{"formula": "tetragonal Os2Al3", "sg": "No. 139", "case": "unsupported (001) film with a thickness of 1.42 nm, made, 10 atomic layers, both faces Al-terminated and cut 1.26 Å above the next Os layer, 300 K, current along [110]", "xc": "PBEsol on rescaled r2SCAN geometries", "remark": "not checked against measurements", "width-normalized ballistic conductance [G₀/nm]": 9.48, "G_ballistic/A [×10¹⁵ S/m²]": 0.519, "ballistic G/A as a fraction of the bulk value": 0.895, "fraction of bulk conductivity at the same constant scattering time": 1.09}
{"formula": "glassy In2O3", "case": "O atom (bonded to 3 In; 3.61 Å from the defect) at an O vacancy holding one H (charge +1; as H on metal; the missing O was bonded to 4 In; nearest metals In at 2.0 Å, In at 2.1 Å, In at 2.2 Å, In at 2.9 Å and In at 3.5 Å)", "xc": "HSE06 on r2SCAN geometries", "remark": "such values missed their lab check; a learned potential made the glass", "NQCC C_Q for ¹⁷O [MHz]": 5.73}
{"formula": "diamond-cubic germanium", "sg": "No. 227", "case": "nearest-neighbor Si_Ge–H_i pair, at the measured lattice, charge 0, spin 1/2, about C3v symmetry, nucleus: Ge with 4 Ge at 2.43 to 2.45 Å, 3.71 Å from the atom with the most spin, mean of 3 alike", "xc": "hybrid DFT (HSE06)", "remark": "this charge is never the stable one; probably depends on the cell's size", "Voronoi spin population of the atom [electrons]": 0.016, "local s-channel spin population (PAW-sphere projection) [electrons]": 0.004, "Nd↑ − Nd↓ in the atom's PAW sphere [electrons]": 0.002}
{"formula": "CoCp(CO)2 adsorbed on hydroxylated wurtzite ZnO(0001), with 5.6 bridging OH per nm²", "case": "coverage 0.92 per nm², intact", "xc": "r2SCAN+rVV10", "remark": "the slab has an unscreened polarization field; a bond of the surface opens", "E_def(surface) [eV]": 3.46, "distortion energy of the adsorbate, E_dist,ads [eV]": 2.27, "E_int between the deformed adsorbate and surface [eV]": -7.61, "adsorption energy contribution from nonlocal vdW correlation [eV]": -0.61}
{"formula": "cubic vanadium nitride (VN)", "sg": "No. 225", "case": "in shear on (111) along [11-2], other stresses relaxed", "xc": "RPBE", "remark": "the same calculation in r2SCAN missed its lab check; in r2SCAN the structure is unstable, or nearly so, even before it's strained; another distortion may set in much earlier; earlier instabilities weren't tested", "ideal shear strength τ_max (first peak of true stress vs. strain) [GPa]": 42.4}
{"formula": "V_O in a-In-Nb-O (In:Nb = 5:1)", "xc": "DFT (r2SCAN)", "remark": "a learned potential made the glass; probably too shallow; leaves out levels buried in the valence band; some of its traps are shallow in r2SCAN, and may ionise in a larger cell", "scatter (standard deviation) over sites of the occupied Kohn-Sham defect level, q = 0 [eV]": 0.29}
{"formula": "m-zirconium dioxide", "case": "nearest-neighbor C_O–Y_Zr pair, charge +2, at a 3-fold site of O, C1 symmetry, local vibrational mode: the 2nd highest of 2, mainly a stretch of O-C", "xc": "HSE06 at r2SCAN's lattice", "remark": "its lab check passed, but had no case like this", "harmonic wavenumber ν̃ [cm-1]": 978}
{"formula": "amorphous In-Ga-Zn-O (In:Ga:Zn = 3:1:1)", "case": "O atom (bonded to 2 In and 2 Zn; to 2 In and 1 Zn without the defect; 2.71 Å from the defect) at interstitial H (charge -1; as a hydroxyl; nearest metals Zn at 2.4 Å, In at 2.6 Å, Ga at 2.6 Å, In at 2.7 Å and In at 2.9 Å)", "xc": "LAK on r2SCAN geometries", "remark": "such values missed their lab check; a learned potential made the glass; metals trap two of the electrons, and in HSE06 such forms are almost never as stable as charge +1; includes a lasting rearrangement of the glass", "NQCC C_Q for ¹⁷O [MHz]": -1.96}
{"formula": "wurtzite gallium nitride", "case": "nearest-neighbor Ca_Ga–Mn_Ga pair, charge 0, spin 3/2, about Cs symmetry, nucleus: Mn with 4 N at 1.77 to 1.93 Å, part of the defect and with the most spin", "xc": "hybrid DFT (HSE06)", "remark": "transition-metal guests' couplings missed their lab check; the orbital term is left out, and may be large", "lowest-magnitude ⁵⁵Mn principal HFCC Aii [MHz]": -27.9, "⁵⁵Mn principal HFCC Aii (intermediate in magnitude) [MHz]": -61.1, "⁵⁵Mn hyperfine matrix eigenvalue with the largest absolute value [MHz]": -171, "contact hyperfine coupling of manganese-55 arising from core spin polarization [MHz]": -247}
{"formula": "surface reaction H2O2_ads → OOH_ads + H_ads on Rh(111) with 3.0 × 10¹⁴ cm⁻² of preadsorbed PF3", "case": "1.01 nm² cell", "xc": "harmonic transition-state theory on r2SCAN+rVV10//rev-vdW-DF2", "remark": "the same calculation in rev-vdW-DF2 missed its lab check on clean surfaces' barriers; only an estimate, as no saddle converged; the slab's lower magnetic state isn't used; further bonds break past the saddle", "log₁₀ of the forward rate constant kf (s⁻¹) at 200 °C": 9.0, "log₁₀ of the forward rate constant kf (s⁻¹) at 300 °C": 9.5, "log₁₀ of the forward rate constant kf (s⁻¹) at 400 °C": 9.9}
{"formula": "gallium and vanadium co-doped tetragonal-phase HfO2 (P42/nmc), at 9.38% and 9.38% of cation sites, respectively", "case": "stress-free, one quasi-random Hf26Ga3V3O64 cell", "xc": "r2SCAN+rVV10", "remark": "not checked against measurements; the tetragonal cell is distorted, and is tetragonal only on average", "B_VRH [GPa]": 143, "shear modulus (Voigt–Reuss–Hill average) [GPa]": 56}
{"formula": "gallium zinc oxide (amorphous, 1 Ga per 2 Zn)", "case": "metal atom (of those within 4 Å) whose 1s level changes most at interstitial H (charge +1)", "xc": "r2SCAN ΔSCF", "remark": "not checked against measurements; a learned potential made the glass; without the cell's charged background, about 0.2 eV higher per unit of positive charge; most sites include a lasting rearrangement of the glass", "Ga 2p binding energy minus its mean value in the defect-free film (averaged over 10 Ga sites) [eV]": 0.19, "Ga 2p binding energy minus its mean value in the defect-free film (minimum over 10 Ga sites) [eV]": -0.13, "Ga 2p chemical shift with respect to the average Ga 2p binding energy in the defect-free film, highest of 10 sites where that atom is gallium [eV]": 0.50}
{"formula": "Zr(cyclo[C(CH2)CHCHCHCH])(MeCp) adsorbed on Si-terminated ZrSi2(021) (axes c < a < b)", "xc": "r2SCAN+rVV10//rev-vdW-DF2", "remark": "the same calculation in rev-vdW-DF2 missed its lab check", "E_form (ref. Zr(s), CH4(g), H2(g)) [eV]": 10.35}
{"formula": "(0001)-oriented β-Si3N4 with surface concentrations of 6.0 × 10¹⁴ NH2/cm² and 6.0 × 10¹⁴ NH/cm²", "case": "C atom (in a molecule with no bond to the surface; bonded to 3 C and Hf; one of 2 alike) of intact adsorbed Hf(MeCp)2Me(OMe), coverage 0.67 per nm²", "xc": "HSE06 ΔSCF on r2SCAN+rVV10 geometries", "remark": "not checked against measurements", "core-level C 1s binding-energy shift (relative to C bonded to 3 C and Hf in gaseous Hf(MeCp)2Me(OMe)) [eV]": -1.04}
{"formula": "cubic carbon (C)", "sg": "No. 227", "case": "nearest-neighbor Ge_C–V_C pair, charge 0, spin 1, about D3d symmetry, nucleus: Ge with 6 C at 2.02 to 2.03 Å, part of the defect, 2.02 Å from the atom with the most spin", "xc": "hybrid DFT (HSE06)", "remark": "the isotropic part lacks core polarization", "⁷³Ge isotropic HF parameter a [MHz]": 58.0, "⁷³Ge axial hyperfine parameter b (defined by A∥ = a + 2b) [MHz]": -0.95}
{"formula": "amorphous In-Ga-Zn oxide (In:Ga:Zn = 2:3:1)", "case": "In atom (bonded to 6 O; 3.44 Å from the defect) at interstitial H (charge +1; as a hydroxyl; nearest metals Ga at 2.4 Å, Ga at 2.5 Å, Ga at 2.9 Å, Ga at 2.9 Å and In at 3.4 Å)", "xc": "DFT (r2SCAN)", "remark": "not checked against measurements; a learned potential made the glass; without the cell's charged background, about 0.2 eV higher per unit of positive charge; with the core hole its sign may differ", "initial-state indium 1s core-electron binding energy minus its mean value in the film without defects [eV]": -0.31, "initial-state chemical shift of the In 1s XPS binding energy from the same atom's defect-free value [eV]": -0.03}
{"formula": "indium gallium oxide (amorphous, 3 In per 1 Ga)", "case": "In atom (bonded to 6 O; 1.88 Å from the defect) at an O vacancy (charge +2; the missing O was bonded to 3 In and 1 Ga; nearest metals In at 1.9 Å, In at 2.2 Å, Ga at 2.4 Å, In at 2.6 Å and In at 3.3 Å)", "xc": "DFT (r2SCAN)", "remark": "not checked against measurements; a learned potential made the glass; without the cell's charged background, about 0.2 eV higher per unit of positive charge; with the core hole its sign may differ", "initial-state indium 1s core-electron binding energy minus its mean value in the film without defects [eV]": 0.73, "initial-state chemical shift of the In 1s XPS binding energy from the same atom's defect-free value [eV]": 0.80}
{"formula": "polar o-ZrO2 co-doped on the cation sublattice with Ge (6.25%) and Sn (6.25%)", "case": "stress-free, one quasi-random Zr28Ge2Sn2O64 cell, single domain, axis 1 the long one and 3 along the polarization as counted from fluorite", "xc": "r2SCAN+rVV10", "remark": "not checked against measurements; uncertain, as one strain is very soft", "piezoelectric charge coefficient (d33) [pm/V]": -4.7, "piezoelectric charge coefficient (d31) [pm/V]": -13.1, "piezoelectric charge coefficient (d32) [pm/V]": -3.2, "piezoelectric charge coefficient (d15) [pm/V]": -12.8, "piezoelectric charge coefficient (d24) [pm/V]": 11.4}
{"formula": "Pd_Ru defect 4.6 Å below the Ru(10-10) surface", "xc": "RPBE on rescaled rev-vdW-DF2 geometries", "remark": "the same calculation in rev-vdW-DF2 missed its lab check on pure metals", "energy to replace one ruthenium atom with palladium using the elemental solids as reservoirs [eV]": 0.48}
{"formula": "C2H5 adsorbed on the (131) surface of C54-phase TiSi2 with mixed Si/Ti termination (lattice parameters a < b < c)", "xc": "rev-vdW-DF2", "d(C_ads–Si_surf), shortest [Å]": 1.95, "d(C_ads–Ti_surf), shortest [Å]": 2.59, "largest C-H bond length inside the adsorbate [Å]": 1.12, "adsorbate C–C bond length [Å]": 1.53}
{"formula": "α-cristobalite SiO2(101) with 4.9 single silanols per nm²", "case": "band of the O-H stretch of weakly hydrogen-bonded OH bonded to In and Si (one mode per cell) at the reacting site after the step O-SiMe3* + InMe3 → O-InMe2* + SiMe4 (earlier: SiMe3(NMe2) binds at O-H and loses NMe2 as HNMe2), 1.6 nm² cell", "xc": "rev-vdW-DF2", "remark": "not checked against measurements; the product may have lower forms", "IR band intensity per simulation cell (electric field along the surface normal) [km/mol]": 1.0}
{"formula": "clean (10-10)-oriented AlN surface", "case": "C atom (bonded to H and 2 C; C-C 1.39 to 1.41 Å; one of 2 alike) of adsorbed HfCp(NMe2)3 (with a ligand detached from its metal), coverage 0.59 per nm²", "xc": "r2SCAN ΔSCF on r2SCAN+rVV10 geometries", "remark": "not checked against measurements; partly dissociated, with a bond stretched by over 18%; at best metastable, as a reacted form is lower", "shift in carbon 1s binding energy from that of carbon bonded to H, 2 C and Hf in gaseous cyclopentadienyltris(dimethylamido)hafnium [eV]": -0.59, "initial-state part of the C 1s shift (relative to C bonded to H, 2 C and Hf in gaseous HfCp(NMe2)3) [eV]": 0.69, "ΔBE_fs(C 1s) relative to C bonded to H, 2 C and Hf in gas-phase HfCp(NMe2)3 [eV]": -1.28}
{"formula": "hafnon (hafnium silicate)", "case": "nearest-neighbor Y_Hf–Y_Hf pair, charge 0, spin 1, about C2h symmetry, nucleus: O with 1 Si at 1.60 Å and 2 Hf at 2.13 to 2.29 Å, 2.67 Å from the atom with the most spin, mean of 4 alike", "xc": "r2SCAN on HSE06 geometries", "Voronoi spin population of the atom [electrons]": 0.055}
{"formula": "the aqueous cleavage of the Si-Si bond of SiF3-SiF3 (a cluster model of silicon) by HF2⁻", "case": "3 further explicit waters, etchant at 1 mol/L, associative path", "xc": "ωB97M-V/SMD//B3LYP-D4", "remark": "this method missed its lab check", "electronic part (gas phase) of the Gibbs activation barrier at 25 °C [kJ/mol]": -10.5, "solvation part of ΔG_act (continuum model, T = 25 °C) [kJ/mol]": 52.0, "zero-point correction to the Gibbs free energy barrier at 25 °C [kJ/mol]": -3.1, "ΔH_therm contribution to ΔG‡(25 °C) [kJ/mol]": 0.1, "−TΔ‡S (25 °C) [kJ/mol]": -3.6}